{"compound": "Ca4AsBr5", "space_group": "C2/m, no. 12", "method": "r2SCAN+rVV10", "incompressibility [GPa]": 26}
{"compound": "luzonite AlGa3As4", "method": "r2SCAN meta-GGA", "incompressibility [GPa]": 73}
{"compound": "intermetallic FeRu5Al6", "space_group": "Immm, no. 71", "method": "r2SCAN meta-GGA", "incompressibility [GPa]": 201}
{"compound": "Ti2Ru", "space_group": "Cmcm", "method": "r2SCAN meta-GGA", "incompressibility [GPa]": 176}